First-principles data

formula & space group & functional & remark & top zone-centre optical mode [cm^-1] \\
\hline
AlGaMgO4 & R3m & DFT-PBEsol & without LO-TO splitting & 706 \\
trigonal Nb$_2$Ru & P$\bar{3}$m1, #164 & PET-OMat-S (machine-learned potential) & without LO-TO splitting & 234 \\